DFT results

Task: estimate the DFT-r2SCAN result for a Sb dopant on a Nb site (site 1 of 2) in a sheet of Nb2Se3 (sublattice concentration 1/14).
Answer: mean distance between the dopant and its 6 nearest neighbours 2.889 Å

Q: What does DFT-HSE06 give for PdTe5(100) (P2/m, #10) (15.3-Å-thick slab)?
A: The work function Φ is 4.9 eV.

Q: What does DFT-r2SCAN give for Ag substituting for Mg in Sr2MgSO6 (Fm-3m) (1 in 4) (remark: doubtful)?
A: The total magnetization of the cell is 0.318 μB and the max. atomic spin moment m_s is 0.100 μB.

Task: estimate the DFT-PBEsol result for Ge3C (R-3m).
Answer: average volume per atom 17 Å³/atom

Task: estimate the DFT-r2SCAN result for Sn substituting for Cu (site 2 of 2) in Cu3SbSe4 (I-42m) (1 in 12).
Answer: electronic density of states near the Fermi level (within about 0.4 eV) 0.390 states/eV per atom

Task: estimate the DFT-PBEsol result for CaCO3-IIIb (P-1).
Answer: E_f -2.3 eV per atom
Measurements on CaCO3 (R-3c) find a formation enthalpy of -288.4 kcal/mol, or -2.501 eV/atom (298 K, from sum of reaction enthalpies).

Q: What does DFT-PBEsol give for ordered LaGa0.8Al0.2(101) (P4/mmm, #123) (14.6-Å-thick slab)?
A: The γ_surf is 1.1 J/m^2.

Task: estimate the HSE12 result for neutral O at an interstitial site in In2GaP3 (Pmn21, #31) (24-site supercell).
Answer: computed widest band gap in the vicinity of the Fermi level 1.933 eV and computed occupied-unoccupied gap 1.933 eV

Task: estimate the HISS+SOC result for a freestanding sheet of titanium diselenide (TiSe2) (R-3m, #166) (1-layer-thick film).
Answer: E_vac − E_VBM 5.4 eV

Task: estimate the DFT-PBEsol result for Cr7NiMo8B8 (Cm, #8).
Answer: electronic density of states near the Fermi level (within about 0.4 eV) 0.722 states/eV per atom and excess enthalpy over a mechanical mixture of P4/nbm CrMoB and P4/nbm NiMoB 7.674 meV atom⁻¹

Q: What does DFT-PBEsol give for the (11-20) surface of LiNbO2 (R3m) (8.7 Å film)?
A: The electron affinity (EA) is 2.8 eV.

Q: What does LC-ωPBE give for a neutral native Zn interstitial in ordered ZnSe0.25Te0.75 (P3m1, #156) (32-site supercell)?
A: The computed widest band gap in the vicinity of the Fermi level is 4.138 eV, the computed occupied-unoccupied gap is 4.138 eV, the total magnetization of the cell is 0.000 μB and the max. atomic spin moment m_s is 0.000 μB.